ordered Hg0.75Zn0.25S (space group Amm2, no. 38) | SOGGA11 | volume: 26.7 Å³ per atom
GaNiRu2Zr4 (space group R-3m, no. 166), -0.8% uniaxial strain along [0001] | r²SCAN | volume: 17.5 Å³ per atom
Cu3V (space group P63/mmc, no. 194) | PBEsol | volume: 12.1 Å³ per atom
ordered Sc2Se1.5Te1.5 (space group R-3m, no. 166) | HSE06+D3 | volume: 27.3 Å³ per atom
AuSbTe (space group C2/c, no. 15) | HISS | volume: 28.5 Å³ per atom
FePSe (space group P21/c, no. 14) | HSE06 | volume: 14.1 Å³ per atom
lithium hexafluoroplumbate(IV) (space group R3, no. 146) | PET-MAD-S 1.6 (machine-learned potential) | volume: 12.4 Å³ per atom
Ba2SnTe3 (space group C2/c), +1.5% biaxial strain in the (001) plane | r²SCAN | volume: 41.9 Å³ per atom
GaHgTiMg (space group Pmmm, no. 47) | PET-OMat-S (machine-learned potential) | volume: 18.1 Å³ per atom
Zn8S3Se4Te (space group P4/mmm, no. 123) | PBEsol | volume: 18.1 Å³ per atom
AlAg8 (space group I4/mmm, no. 139) | HSE06 | volume: 17.4 Å³ per atom
Mg2CdZnS4 (space group P3m1), +2.4% biaxial strain in the (0001) plane | MACE-MPA-0 (machine-learned potential) | volume: 23.9 Å³ per atom